First-principles data

[r2SCAN+rVV10] Al4Ba in I4/mmm: formation energy = -0.28 eV/atom [experiment: formation enthalpy = -28 kcal/mol (298 K)]
[r2SCAN meta-GGA] Ca2Ru2Al in Cmce: volume = 21.1 Å³/atom
[r2SCAN+rVV10] ZnOsSc2 (111) in Fm-3m: surface energy = 1.85 J/m2
[an optimally tuned hybrid (PBE-based)] CaPb2O2Br2 in C2/m: tuned share of exact exchange at short range = 18.4 %, spread of the Wannier function that it's tuned on = 2.63 Å²
[HSE06 hybrid DFT] fourfold vacancy beside Sn and Mg in polar HfO2 at Δμ(O) = −3 eV: depth of the first electron = 2.52 eV, relaxation energy of the first electron = 1.49 eV, optical depth of the first electron = 4.01 eV, binding energy = 1.69 eV
[VASP (PBEsol with hybrid band edges)] Ge with 50% Si, doped with 10^19.6 cm⁻³ Ga, grown at 900 °C: log10 of the holes per cm³ = 19.60, acceptor level = 0.0256 eV, supersaturation = -0.318 eV
[r2SCAN meta-GGA] AcBaNa3O4 in Cm: calculated band gap = 2.94 eV
[our DFT code (r2SCAN)] Si:Ga ([Ga] = 10^19.85 cm⁻³) grown at 900 °C: log10 of the holes per cm³ = 19.85, log10 of the solubility per cm³ = 20.09, supersaturation = -0.111 eV
[r2SCAN+rVV10] FeSi-type RuGe (111) (remark: may be polar): surface energy = 2.28 J/m2
[r2SCAN meta-GGA] BiPd6Sr in P4/mmm: magnetic moment = 0.00 μB/atom
[r2SCAN meta-GGA] PdAcN in P4_2/mmc: volume = 19.8 Å³/atom
[r2SCAN meta-GGA] alpha-thorium(IV) chloride: formation energy = -2.52 eV/atom [experiment: formation enthalpy = -2.4601 eV/atom (tetragonal, 298 K)]